Simulation summary

We ran r2SCAN + Landauer transport on W substituting for Al at the Σ9 (221)[1-10] symmetric tilt grain boundary in CsCl-type NiAl (1.35 solute atoms per nm²) (remark: this method missed its lab check on pure metals' clean boundaries; a lower structure may exist; may not be converged) and found that its specific resistance added to the clean boundary's is 0.1 fΩ m², its specific resistance is 1.21 fΩ m², its mean electron reflection probability is 56.3 % and its Landauer conductance per area is 0.4635 ×10¹⁵ S/m².
When asymmetric coincidence boundary in fcc Ir (Σ27, 35.4°, (1 -4 1)∥(-11 -4 5)) with an O interstitial (MLIP stability rank 3/123 (rank 1 most stable), solute coverage 1.06 atoms/nm²) is calculated with PBEsol + Landauer transport (remark: the same calculation in r2SCAN missed its lab check on pure metals' clean boundaries; the solute changed the boundary's structure), the specific resistance added to the clean boundary's is -0.001 fΩ m², the specific resistance is 0.610 fΩ m², the mean electron reflection probability (incident from the (1 -4 1) grain) is 55.9 %, the mean electron reflection probability (incident from the (-11 -4 5) grain) is 55.2 % and the Landauer conductance per area is 0.9112 ×10¹⁵ S/m².
When Si at the Σ13 (431)[-111] symmetric tilt grain boundary in bcc W (substituting for W, 0.98 solute atoms per nm²) is calculated with LAK + Landauer transport (remark: the same calculation in r2SCAN missed its lab check on pure metals' clean boundaries; the functionals differ widely on the added resistance; may not be converged), the specific resistance added to the clean boundary's is -0.070 fΩ m², the specific resistance is 1.82 fΩ m², the mean electron reflection probability is 56.7 % and the Landauer conductance per area is 0.3111 ×10¹⁵ S/m².